Computed values

MgO in Fm-3m, Al on Mg's site next to interstitial H, charge 0, atom: Mg with 1 H at 1.72 Å and 6 O at 2.04 to 2.60 Å, 1.7 Å from the defect / HSE06 ΔSCF on r2SCAN geometries (remark: such values missed their lab check, which had only other elements; the frozen core may make Mg's shifts 10 to 20% too large) / Mg 2p core-level shift relative to the perfect crystal -0.16 eV